DFT results

According to DFT-HSE06, a substitutional In impurity at the Ge site (next to 1 Ge and 3 Si) in ordered Ge1.5Si3.5C (P3m1) (1 out of 12) (remark: doubtful: it includes the strain energy of another functional's geometry) has a ΔE_sub of 1.65 eV.
According to DFT-r2SCAN, Mo substituting for V in Cu3VS4 (I-42m) (1 in 4) has a ΔE_sub of 1.31 eV.
According to DFT-PBEsol, a substitutional Sn impurity at the In site in Ag2 In1 Mg2 (P4/mbm) (1 out of 6) has a ΔE_sub of 0.03 eV.
At the GAM level, a substitutional O impurity at the S site (next to 2 Cu and 2 Ge) in copper germanium sulfide (Imm2) (1 out of 15) (remark: doubtful: it includes the strain energy of another functional's geometry) shows a ΔE_sub of -1.04 eV.
According to DFT-r2SCAN, a substitutional Co impurity at the Zr site in zirconium pentatelluride (Cmcm) (1 out of 6) (remark: doubtful: it includes the strain energy of another functional's geometry) has a ΔE_sub of 4.65 eV.
According to SevenNet-0 (machine-learned potential), a substitutional Ta impurity at the Ni site (14-fold site) in Ni4 Ti3 (R-3) (1 out of 16) has a ΔE_sub of 1.14 eV.
According to BEEF-vdW, V substituting for Ta in TaNb2AlB8 (P6/mmm) (1 in 4) has a ΔE_sub of -0.20 eV.
At the optB88-vdW level, a substitutional Ag impurity at the Au site (site 1 of 4) in Au4 In3 Sn3 (P3m1) (1 out of 12) (remark: doubtful: it includes the strain energy of another functional's geometry) shows a ΔE_sub of 0.54 eV.
According to DFT-PBEsol, a substitutional Si impurity at the Ga site (14-fold site) in Co1 Ga3 Sc1 (Pm-3m) (1 out of 18) has a ΔE_sub of -0.05 eV.
At the DFT-r2SCAN level, a substitutional Mn impurity at the Co site (site 1 of 2) in C14 TaCo2 (1 out of 24) shows a ΔE_sub of 0.00 eV.
According to DFT-HSE06, a substitutional Co impurity at the Si site in linzhiite (iron disilicide) (1 out of 16) has a ΔE_sub of 0.44 eV.
According to SOGGA, a substitutional Ag impurity at the In site (5-fold site) in ordered BaMg2In1.5Ga0.5 (C222) (1 out of 9) (remark: doubtful: it includes the strain energy of another functional's geometry) has a ΔE_sub of 0.35 eV.
According to DFT-r2SCAN, Pb substituting for Ga in Mg2RhGa (P63/mmc) (1 in 8) (remark: doubtful) has a ΔE_sub of 1.01 eV.
According to r²SCAN-L, a substitutional Te impurity at the S site in Rb2 S4 Zn3 (Ibam) (1 out of 16) (remark: doubtful: it includes the strain energy of another functional's geometry) has a ΔE_sub of 1.00 eV.
At the SevenNet-l3i5 (machine-learned potential) level, Ru substituting for Ir in HfMnIr2 (Fm-3m) (1 in 16) shows a ΔE_sub of 0.26 eV.
At the DFT-r2SCAN level, a substitutional Fe impurity at the vanadium site (10-fold site) in O7 Sr1 V3 (Pmmn) (1 out of 12) shows a ΔE_sub of 4.00 eV.
At the PET-OMat-S (machine-learned potential) level, Ni substituting for Co (next to 4 Al, 4 Co and 4 W) in TiWCo3Al3 (P-4m2) (1 in 12) shows a ΔE_sub of -0.09 eV.
According to DFT (LDA), a substitutional Fe impurity at the Sn site in strontium orthostannate (P42/ncm) (1 out of 4) (remark: doubtful: it includes the strain energy of another functional's geometry) has a ΔE_sub of 2.00 eV.
According to DFT-HSE06, Re substituting for Cu in CuBC4N4 (P-43m) (1 in 4) (remark: doubtful: it includes the strain energy of another functional's geometry) has a ΔE_sub of 4.33 eV.
At the PET-MAD-S 1.6 (machine-learned potential) level, a substitutional Hg impurity at the Ga site (site 1 of 3) in ordered In0.5Ga0.375Al0.125Sb (Pm) (1 out of 6) shows a ΔE_sub of 0.74 eV.
According to DFT-PBEsol, a substitutional W impurity at the Ta site in C5 Si3 Ta1 Ti1 (P3m1) (1 out of 4) has a ΔE_sub of 0.71 eV.
At the DFT (LDA) level, a substitutional Ga impurity at the Au site in Au1 Ru1 Ta1 (I4mm) (1 out of 9) shows a ΔE_sub of -0.75 eV.
According to PET-OMat-S (machine-learned potential), a substitutional Bi impurity at the Mg site (site 2 of 2) in magnesium sulphide (Pmmn) (1 out of 24) has a ΔE_sub of 3.49 eV.
According to MACE-MPA-0 (machine-learned potential), a substitutional vanadium impurity at the W site (site 5 of 5) in Cu1 Ir5 Mo1 W5 (Pm) (1 out of 10) has a ΔE_sub of -0.46 eV.